DFT results

orthorhombic N2NbTa in No. 25, neutral vacant Nb site (Va_Nb) (site 1 of 2), supercell size: 24 atoms, reference: pure elements; PET-OMAD-S (machine-learned potential); formation energy 2.95 eV
monoclinic BiIMnSe2 in No. 12; GGA-PBEsol; largest local spin magnetic moment μ_spin 4.257 Bohr magnetons